{"formula": "rhombohedral Mg2 S2 Te3 Zn3", "sg": "R3m", "xc": "DFT-PBEsol", "ΔH_f [eV per atom]": -0.7}
{"formula": "monoclinic TiRhCu intermetallic", "sg": "C2/c", "case": "biaxially strained by +4.5% in the (010) plane", "xc": "MACE-MPA-0 (machine-learned potential)", "minimum optical phonon frequency ω_min at the Γ point (imaginary modes negative) [1/cm]": 41.80}
{"formula": "PdCuO2", "sg": "R-3m", "xc": "TM", "theoretical bandgap [eV]": 0.0}
{"formula": "trigonal barium strontium antimonide (BaSr₂Sb₂)", "sg": "P3̄m1", "xc": "DFT-HSE06", "remark": "doubtful: two programs disagree under PBEsol", "theoretical minimum vertical band gap [eV]": 2.115}
{"formula": "HfCu", "sg": "Pmma", "xc": "DFT-HSE06", "average DOS within approximately ±0.2 eV of the Fermi level [states/eV per atom]": 1.070, "avg. Fermi velocity v_F [10⁵ m/s]": 2.408}
{"formula": "cubic HfOsCoGa intermetallic", "sg": "F4̄3m", "case": "lattice fixed to that of HfFeCoGa", "xc": "DFT-PBEsol", "remark": "without LO-TO splitting", "maximum zone-center phonon frequency (no LO-TO splitting) [1/cm]": 252}
{"formula": "LaGaOTe2", "sg": "Pca21", "xc": "r2SCAN+D3(BJ)-ATM", "conduction-band effective mass [m0]": 0.65}
{"formula": "TiSi", "sg": "P4/mmm", "case": "on the lattice of TiAl", "xc": "DFT-r2SCAN", "minimum optical phonon frequency ω_min at the Γ point (imaginary modes negative) [1/cm]": 157.1}